Simulation summary

We ran r2SCAN meta-GGA on IrBaKH6 (space group F-43m, #216) and found that its electron effective mass for density of states calculations is 1.6 m0, its N_C (300 K) is 5.3e+19 per cm³, its gap to the next-higher conduction band is 1.78 eV, its hole effective mass is 18 m0, its density of states effective mass of holes is 26 m0 and its N_V (300 K) is 3.2e+21 per cm³.
We ran r2SCAN+U on Cr3Li3GeO8 (space group R-3m, #166) and found that its electron effective mass for density of states calculations is 6.1 m0, its N_C (300 K) is 3.8e+20 per cm³, its separation between the lowest conduction band and the next one of the same spin is 0.02 eV, its hole effective mass is 5.4 m0, its density of states effective mass of holes is 7.1 m0 and its N_V (300 K) is 4.7e+20 per cm³.
When C5H16CdCl2O9P2 (space group P-1, #2) is calculated with r2SCAN+rVV10, the electron effective mass for density of states calculations is 5.1 m0, the N_C (300 K) is 2.9e+20 per cm³, the gap to the next-higher conduction band is 0.06 eV, the hole effective mass is 18 m0, the density of states effective mass of holes is 12 m0 and the N_V (300 K) is 1e+21 per cm³.
We ran r2SCAN meta-GGA on Al2Mg2CaN4 (space group Cm, #8) and found that its electron effective mass for density of states calculations is 0.33 m0, its N_C (300 K) is 4.7e+18 per cm³, its gap to the next-higher conduction band is 1.32 eV, its hole effective mass is 1.2 m0, its density of states effective mass of holes is 2.0 m0 and its N_V (300 K) is 7.3e+19 per cm³.
When Sr4O4Se3 (space group Pm, #6) is calculated with r2SCAN meta-GGA, the electron effective mass for density of states calculations is 0.60 m0, the N_C (300 K) is 1.2e+19 per cm³, the gap to the next-higher conduction band is 0.56 eV, the hole effective mass is 1.0 m0, the density of states effective mass of holes is 3.0 m0 and the N_V (300 K) is 1.3e+20 per cm³.
We ran r2SCAN+rVV10 on Rb5LiSb2 (space group P63/mmc) and found that its electron effective mass for density of states calculations is 0.19 m0, its N_C (300 K) is 2.1e+18 per cm³, its gap to the next-higher conduction band is 0.68 eV, its hole effective mass is 3.1 m0, its density of states effective mass of holes is 5.9 m0 and its N_V (300 K) is 3.6e+20 per cm³.
We ran r2SCAN meta-GGA on AuCs2IF8 (space group Immm, #71) and found that its electron effective mass for density of states calculations is 35 m0, its N_C (300 K) is 5.3e+21 per cm³, its gap to the next-higher conduction band is 1.86 eV, its hole effective mass is 12 m0, its density of states effective mass of holes is 12 m0 and its N_V (300 K) is 9.9e+20 per cm³.
When C16H18N2O3 (space group P21) is calculated with r2SCAN+rVV10, the electron effective mass for density of states calculations is 2.5 m0, the N_C (300 K) is 9.7e+19 per cm³, the gap to the next-higher conduction band is 0.08 eV, the hole effective mass is 15 m0, the density of states effective mass of holes is 9.8 m0 and the N_V (300 K) is 7.7e+20 per cm³.
We ran r2SCAN+rVV10 on TlLiCsBr3 (space group P21/m, #11) and found that its electron effective mass for density of states calculations is 0.93 m0, its N_C (300 K) is 2.2e+19 per cm³, its gap to the next-higher conduction band is 0.49 eV, its hole effective mass is 5.5 m0, its density of states effective mass of holes is 6.8 m0 and its N_V (300 K) is 4.4e+20 per cm³.
We ran r2SCAN+rVV10 on In2Mg2Se4S (space group P-3m1, #164) and found that its electron effective mass for density of states calculations is 0.16 m0, its N_C (300 K) is 1.7e+18 per cm³, its gap to the next-higher conduction band is 0.96 eV, its hole effective mass is 1.9 m0, its density of states effective mass of holes is 3.9 m0 and its N_V (300 K) is 1.9e+20 per cm³.
We ran r2SCAN+rVV10 on C13H14Cl2CoN2 (space group P21/m, #11) and found that its electron effective mass for density of states calculations is 6.4 m0, its N_C (300 K) is 4e+20 per cm³, its separation between the lowest conduction band and the next one of the same spin is 0.15 eV, its density of states effective mass of holes is 19 m0, its N_V (300 K) is 2.1e+21 per cm³ and its VB1–VB2 splitting in the spin channel of the VBM is 0.16 eV.
When Rb2KPdF6 (space group I4/m) is calculated with r2SCAN meta-GGA, the electron effective mass for density of states calculations is 30 m0, the N_C (300 K) is 4.1e+21 per cm³, the separation between the lowest conduction band and the next one of the same spin is 0.43 eV, the density of states effective mass of holes is 25 m0, the N_V (300 K) is 3.2e+21 per cm³ and the VB1–VB2 splitting in the spin channel of the VBM is 1.11 eV.
We ran r2SCAN meta-GGA on silver orthotellurate (space group R-3, #148) and found that its electron effective mass for density of states calculations is 0.58 m0, its N_C (300 K) is 1.1e+19 per cm³, its gap to the next-higher conduction band is 3.36 eV, its hole effective mass is 1.8 m0, its density of states effective mass of holes is 7.6 m0 and its N_V (300 K) is 5.2e+20 per cm³.
When Mg3Tl4Cl10 (space group I4/mmm, #139) is calculated with r2SCAN+rVV10, the electron effective mass for density of states calculations is 1.6 m0, the N_C (300 K) is 5e+19 per cm³, the gap to the next-higher conduction band is 0.13 eV, the hole effective mass is 2.2 m0, the density of states effective mass of holes is 5.3 m0 and the N_V (300 K) is 3.1e+20 per cm³.
We ran r2SCAN+rVV10 on SmNdBr3 (space group C2/m, #12) and found that its electron effective mass for density of states calculations is 4.4 m0, its N_C (300 K) is 2.3e+20 per cm³, its gap to the next-higher conduction band is 0.04 eV, its hole effective mass is 2.8 m0, its density of states effective mass of holes is 4.2 m0 and its N_V (300 K) is 2.1e+20 per cm³.
We ran r2SCAN+rVV10 on AlIn4CuSe8 (space group P-42m, #111) and found that its electron effective mass for density of states calculations is 0.15 m0, its N_C (300 K) is 1.4e+18 per cm³, its gap to the next-higher conduction band is 0.88 eV, its hole effective mass is 1.7 m0, its density of states effective mass of holes is 10 m0 and its N_V (300 K) is 7.9e+20 per cm³.
We ran r2SCAN+rVV10 on CsThS2F (space group P21/m) and found that its electron effective mass for density of states calculations is 2.5 m0, its N_C (300 K) is 1e+20 per cm³, its gap to the next-higher conduction band is 0.21 eV, its hole effective mass is 3.4 m0, its density of states effective mass of holes is 7.3 m0 and its N_V (300 K) is 5e+20 per cm³.
When RuHgKBr6 (space group P312, #149) is calculated with r2SCAN+rVV10, the electron effective mass for density of states calculations is 2.7 m0, the N_C (300 K) is 1.1e+20 per cm³, the separation between the lowest conduction band and the next one of the same spin is 1.33 eV, the hole effective mass is 5.7 m0, the density of states effective mass of holes is 6.2 m0 and the N_V (300 K) is 3.9e+20 per cm³.
When K2Np3O14Te2 (space group P-1, #2) is calculated with r2SCAN meta-GGA, the electron effective mass for density of states calculations is 14 m0, the N_C (300 K) is 1.3e+21 per cm³, the separation between the lowest conduction band and the next one of the same spin is 0.02 eV, the density of states effective mass of holes is 23 m0, the N_V (300 K) is 2.8e+21 per cm³ and the VB1–VB2 splitting in the spin channel of the VBM is 0.08 eV.
We ran r2SCAN+rVV10 on thallium calcium bromide (space group Cmcm, #63) and found that its electron effective mass for density of states calculations is 0.50 m0, its N_C (300 K) is 8.8e+18 per cm³, its gap to the next-higher conduction band is 0.73 eV, its hole effective mass is 2.5 m0, its density of states effective mass of holes is 2.3 m0 and its N_V (300 K) is 8.6e+19 per cm³.
We ran r2SCAN+rVV10 on C6H9N2O5P (space group Cc) and found that its electron effective mass for density of states calculations is 8.2 m0, its N_C (300 K) is 5.9e+20 per cm³, its gap to the next-higher conduction band is 0.00 eV, its hole effective mass is 12 m0, its density of states effective mass of holes is 13 m0 and its N_V (300 K) is 1.1e+21 per cm³.
When sodium nickel fluoride (space group Cmcm, #63) is calculated with r2SCAN+U, the electron effective mass for density of states calculations is 16 m0, the N_C (300 K) is 1.7e+21 per cm³, the separation between the lowest conduction band and the next one of the same spin is 0.07 eV, the hole effective mass is 7.6 m0, the density of states effective mass of holes is 14 m0 and the N_V (300 K) is 1.3e+21 per cm³.
When P4N4F8 (space group P21/c, #14) is calculated with r2SCAN+rVV10, the electron effective mass for density of states calculations is 0.60 m0, the N_C (300 K) is 1.2e+19 per cm³, the gap to the next-higher conduction band is 0.59 eV, the hole effective mass is 5.4 m0, the density of states effective mass of holes is 11 m0 and the N_V (300 K) is 8.9e+20 per cm³.
We ran r2SCAN+U+rVV10 on MnCu2TlCl8 (space group P-1, #2) and found that its electron effective mass for density of states calculations is 5.1 m0, its N_C (300 K) is 2.9e+20 per cm³, its separation between the lowest conduction band and the next one of the same spin is 0.08 eV, its hole effective mass is 2.9 m0, its density of states effective mass of holes is 3.7 m0 and its N_V (300 K) is 1.8e+20 per cm³.